Calculated properties

At the DFT-r2SCAN level, the 99Ru Mössbauer spectrum of Sc3RuB7 (Cmcm) shows a δ(Ru) relative to metallic Ru of -0.09 mm/s, a quadrupolar coupling constant at the Ru nucleus of -0.11 mm/s, an electric field gradient V_zz at Ru of -1.37 ×10²¹ V/m² and a (V_xx − V_yy)/V_zz at the Ru site of 0.75. According to DFT-r2SCAN, the 99Ru Mössbauer spectrum of CsRbRuO4 (P21/m) has a δ(Ru) relative to metallic Ru of 0.44 mm/s, a quadrupolar coupling constant at the Ru nucleus of 0.03 mm/s, an electric field gradient V_zz at Ru of 0.37 ×10²¹ V/m² and a (V_xx − V_yy)/V_zz at the Ru site of 0.80. According to DFT-r2SCAN, the 99Ru Mössbauer spectrum of monoclinic RuO(PO4) (No. 15) has a δ(Ru) relative to metallic Ru of 0.00 mm/s, a quadrupolar coupling constant at the Ru nucleus of -1.03 mm/s, an electric field gradient V_zz at Ru of -13.3 ×10²¹ V/m² and a (V_xx − V_yy)/V_zz at the Ru site of 0.07. According to DFT-r2SCAN, the 99Ru Mössbauer spectrum of cubic Y-Ru-Zn compound Y2RuZn (No. 225) has a δ(Ru) relative to metallic Ru of 0.05 mm/s and a quadrupolar coupling constant at the Ru nucleus of 0.00 mm/s.